formula, symmetry, system, theory, remark, result
tetragonal CdAl2P4H4, No. 82, -, a search for surface states (r2SCAN), -, calculated energy range of the band gap covered by surface states 0.38 eV; calculated extension of filled surface states into the gap from the valence band edge 0.38 eV; calculated extent of unoccupied surface states into the band gap 0.00 eV
orthorhombic Be7AlAsTe7, No. 25, -, a search for surface states (r2SCAN+rVV10), -, calculated energy range of the band gap covered by surface states 0.20 eV; calculated extension of filled surface states into the gap from the valence band edge 0.00 eV; calculated extent of unoccupied surface states into the band gap 0.20 eV
triclinic Sc4Sn3O12, No. 2, -, a search for surface states (r2SCAN), -, calculated energy range of the band gap covered by surface states 0.31 eV; calculated extension of filled surface states into the gap from the valence band edge 0.30 eV; calculated extent of unoccupied surface states into the band gap 0.02 eV
hexagonal Ba5(AsO4)3F, No. 176, -, a search for surface states (r2SCAN), -, calculated energy range of the band gap covered by surface states 0.20 eV; calculated extension of filled surface states into the gap from the valence band edge 0.15 eV; calculated extent of unoccupied surface states into the band gap 0.05 eV
Mg12Sb3AsN4, P4/mmm, "face: (1 1 0), atoms: as cut", a search for surface states (r2SCAN+rVV10), -, calculated energy range of the band gap covered by surface states 1.38 eV
CaScAl3O7, P-1, -, a search for surface states (r2SCAN), -, calculated energy range of the band gap covered by surface states 0.52 eV; calculated extension of filled surface states into the gap from the valence band edge 0.52 eV; calculated extent of unoccupied surface states into the band gap 0.00 eV
trigonal Ba2(SO4)2·H2O, No. 144, face: (1 1 0), a search for surface states (r2SCAN), may differ on a face or cut of like energy, calculated energy range of the band gap covered by surface states 0.63 eV; calculated extension of filled surface states into the gap from the valence band edge 0.58 eV; calculated extent of unoccupied surface states into the band gap 0.04 eV
InAlP2, P-4m2, face: (1 1 2), a search for surface states (r2SCAN), -, calculated energy range of the band gap covered by surface states 0.35 eV; calculated extension of filled surface states into the gap from the valence band edge 0.00 eV; calculated extent of unoccupied surface states into the band gap 0.35 eV
orthorhombic BeGaAl2GeN5, No. 36, "face: (0 1 0), atoms: as cut", a search for surface states (r2SCAN), -, calculated energy range of the band gap covered by surface states 0.33 eV; calculated extension of filled surface states into the gap from the valence band edge 0.22 eV; calculated extent of unoccupied surface states into the band gap 0.11 eV
tetragonal SrHfN2, No. 129, -, a search for surface states (r2SCAN), -, calculated energy range of the band gap covered by surface states 0.35 eV; calculated extension of filled surface states into the gap from the valence band edge 0.03 eV; calculated extent of unoccupied surface states into the band gap 0.32 eV
monoclinic In2Si2O7, No. 14, -, a search for surface states (r2SCAN), -, calculated energy range of the band gap covered by surface states 0.61 eV; calculated extension of filled surface states into the gap from the valence band edge 0.28 eV; calculated extent of unoccupied surface states into the band gap 0.33 eV
CuAlSi2P4, I-4, -, a search for surface states (r2SCAN), may differ on a face or cut of like energy, calculated energy range of the band gap covered by surface states 0.97 eV; calculated extension of filled surface states into the gap from the valence band edge 0.29 eV; calculated extent of unoccupied surface states into the band gap 0.68 eV
monoclinic BeSi4O9, No. 5, "face: (0 0 1), atoms: as cut", a search for surface states (r2SCAN), -, calculated energy range of the band gap covered by surface states 6.32 eV; calculated extension of filled surface states into the gap from the valence band edge 2.19 eV; calculated extent of unoccupied surface states into the band gap 4.13 eV
Mg3ZnBeTe5, P1, -, a search for surface states (r2SCAN+rVV10), may differ on a face or cut of like energy, calculated energy range of the band gap covered by surface states 0.12 eV; calculated extension of filled surface states into the gap from the valence band edge 0.00 eV; calculated extent of unoccupied surface states into the band gap 0.12 eV
tetragonal ZnBeSe2, No. 122, -, a search for surface states (r2SCAN+rVV10), may differ on a face or cut of like energy, calculated energy range of the band gap covered by surface states 0.12 eV; calculated extension of filled surface states into the gap from the valence band edge 0.00 eV; calculated extent of unoccupied surface states into the band gap 0.12 eV